Computed values

Q: What does MACE-MPA-0 (machine-learned potential) give for SrAg4Ge3 (P4/mmm) (at the lattice parameters of SrZn4Ge3)?
A: The G_H is 22.68 GPa, the Hill Young's modulus E_H is 62.99 GPa, the elastic stiffness constant C11 is 139.5 GPa, the elastic stiffness constant C12 is 53.61 GPa, the elastic stiffness constant C13 is 82.53 GPa and the elastic stiffness constant C33 is 134.0 GPa.

Task: estimate the PET-OMAD-S (machine-learned potential) result for LiTiRhGe (F-43m) (at the lattice parameters of LiHfRhGe).
Answer: G_H 47.57 GPa, Hill Young's modulus E_H 123.2 GPa, elastic stiffness constant C11 131.9 GPa, elastic stiffness constant C12 83.79 GPa, elastic stiffness constant C44 74.87 GPa and Hill-averaged Poisson ratio 0.294

Task: estimate the PET-MAD-S 1.6 (machine-learned potential) result for Zn2HgSe2Te (Cm).
Answer: G_H 21.98 GPa, Hill Young's modulus E_H 57.64 GPa, Hill-averaged Poisson ratio 0.311, polycrystalline longitudinal elastic wave velocity v_l 3.542 km s⁻¹, v_t (polycrystal) 1.854 km s⁻¹ and Debye temperature Θ_D from the average sound velocity 206.6 K

Q: What does GGA-PBEsol give for Cd2Hg4S3Se3 (P3m1)?
A: The G_H is 15.13 GPa, the Hill Young's modulus E_H is 41.59 GPa, the elastic stiffness constant C11 is 77.24 GPa, the elastic stiffness constant C12 is 48.62 GPa, the elastic stiffness constant C13 is 39.73 GPa and the elastic stiffness constant C33 is 87.31 GPa.

Task: estimate the PET-MAD-S 1.6 (machine-learned potential) result for Au2LiSb (P4/mmm).
Answer: G_H 16.99 GPa, Hill Young's modulus E_H 47.72 GPa, elastic stiffness constant C11 85.20 GPa, elastic stiffness constant C12 77.31 GPa, elastic stiffness constant C13 73.62 GPa and elastic stiffness constant C33 157.6 GPa

Q: What does PET-MAD-S 1.6 (machine-learned potential) give for GeSc2S4 (C2/m)?
A: The G_H is 34.75 GPa, the Hill Young's modulus E_H is 86.53 GPa, the Hill-averaged Poisson ratio is 0.245, the polycrystalline longitudinal elastic wave velocity v_l is 5.669 km s⁻¹, the v_t (polycrystal) is 3.295 km s⁻¹ and the Debye temperature Θ_D from the average sound velocity is 391.1 K.

Task: estimate the PET-OMAD-S (machine-learned potential) result for ZrNb2MoC4 (R-3m).
Answer: G_H 146.0 GPa, Hill Young's modulus E_H 371.2 GPa, elastic stiffness constant C11 451.7 GPa, elastic stiffness constant C12 161.6 GPa, elastic stiffness constant C13 197.2 GPa and elastic stiffness constant C33 417.0 GPa

Task: estimate the PET-OMat-S (machine-learned potential) result for HfTi5Ga4 (P4/m).
Answer: G_H 64.76 GPa, Hill Young's modulus E_H 163.7 GPa, elastic stiffness constant C11 214.1 GPa, elastic stiffness constant C12 54.00 GPa, elastic stiffness constant C13 96.78 GPa and elastic stiffness constant C33 130.1 GPa

Q: What does PET-OMat-S (machine-learned potential) give for ScAgV2O7 (C2)?
A: The G_H is 30.22 GPa, the Hill Young's modulus E_H is 81.24 GPa, the Hill-averaged Poisson ratio is 0.344, the polycrystalline longitudinal elastic wave velocity v_l is 5.740 km s⁻¹, the v_t (polycrystal) is 2.798 km s⁻¹ and the Debye temperature Θ_D from the average sound velocity is 385.2 K.

Task: estimate the PET-OMat-S (machine-learned potential) result for WMoPAs3 (Cm).
Answer: G_H 81.33 GPa, Hill Young's modulus E_H 204.3 GPa, Hill-averaged Poisson ratio 0.256, polycrystalline longitudinal elastic wave velocity v_l 5.267 km s⁻¹, v_t (polycrystal) 3.016 km s⁻¹ and Debye temperature Θ_D from the average sound velocity 391.2 K

Task: estimate the PET-OMat-S (machine-learned potential) result for NbCo7 (Fm-3m).
Answer: G_H 83.37 GPa, Hill Young's modulus E_H 215.2 GPa, elastic stiffness constant C11 230.2 GPa, elastic stiffness constant C12 141.8 GPa, elastic stiffness constant C44 127.3 GPa and Hill-averaged Poisson ratio 0.291

Q: What does PET-OMat-S+D3(BJ) (machine-learned potential) give for Sn2Zr2S7Se (P3m1)?
A: The G_H is 24.98 GPa, the Hill Young's modulus E_H is 61.91 GPa, the elastic stiffness constant C11 is 130.6 GPa, the elastic stiffness constant C12 is 32.77 GPa, the elastic stiffness constant C13 is 13.15 GPa and the elastic stiffness constant C33 is 40.04 GPa.

Task: estimate the MACE-MPA-0+D3(BJ) (machine-learned potential) result for SrYAuS3 (P21/m).
Answer: G_H 28.71 GPa, Hill Young's modulus E_H 73.84 GPa, Hill-averaged Poisson ratio 0.286, polycrystalline longitudinal elastic wave velocity v_l 4.100 km s⁻¹, v_t (polycrystal) 2.244 km s⁻¹ and Debye temperature Θ_D from the average sound velocity 262.7 K

Q: What does PET-MAD-S 1.6 (machine-learned potential) give for LuGe3 (Cmcm) (at the lattice parameters of TiGe3)?
A: The G_H is 76.08 GPa, the Hill Young's modulus E_H is 197.0 GPa, the Hill-averaged Poisson ratio is 0.295, the polycrystalline longitudinal elastic wave velocity v_l is 5.174 km s⁻¹, the v_t (polycrystal) is 2.792 km s⁻¹ and the Debye temperature Θ_D from the average sound velocity is 362.9 K.

Task: estimate the PET-OMat-S (machine-learned potential) result for Ti3MnPd4 (P4/mmm).
Answer: G_H 36.05 GPa, Hill Young's modulus E_H 100.4 GPa, elastic stiffness constant C11 184.2 GPa, elastic stiffness constant C12 144.7 GPa, elastic stiffness constant C13 138.9 GPa and elastic stiffness constant C33 190.2 GPa

Task: estimate the PET-OMat-S (machine-learned potential) result for SrAgGa3 (I4mm).
Answer: G_H 20.58 GPa, Hill Young's modulus E_H 54.10 GPa, elastic stiffness constant C11 76.56 GPa, elastic stiffness constant C12 25.26 GPa, elastic stiffness constant C13 39.35 GPa and elastic stiffness constant C33 78.20 GPa